{"formula": "low-cristobalite SiO₂(101) carrying 4.9 single (Q³) SiOH groups per 100 Å²", "case": "reaction O-W(NtBu)2(NMe2)* + H → O-W(NtBu)2(NMeCH2)* + H2 (hydrogen abstraction by a radical; following O-H* + W(NtBu)2(NMe2)2 → O-W(NtBu)2(NMe2)* + HNMe2; the grafted W is bonded to one O of the surface), lateral cell size 1.63 nm²", "xc": "r²SCAN+rVV10", "H–H separation in the transition state (bond formed in the reaction) [angstrom]": 1.10, "TS bond length of the scissile C-H bond [angstrom]": 1.23, "lower bound on the magnitude of the unstable-mode frequency at the transition state [cm^-1]": 837}